Computed values

| compound | space group | functional | cell volume per atom [A^3/atom] |
|---|---|---|---|
| Hf2TaCo9 | R-3m | PET-OMAD-S (machine-learned potential) | 12.1 |